Computed values

compound & space group & system & functional & remark & average DOS within approximately ±0.4 eV of the Fermi level [states/eV per atom] \\
\hline
Nb2Mo3S7Se3 & Cm, No. 8 & neutral antisite Nb on the Mo sublattice (next to 3 S and 3 Se), 45-atom cell & rVV10 & doubtful: the average over energy may be far from the value at the Fermi level itself, and can even change the other way & 0.403 \\
disilicon carbide (Si2C) & I-4m2, No. 119 & Bi replacing Si (next to 4 C), 1 in 20 & PBEsol+SOC & - & 0.249 \\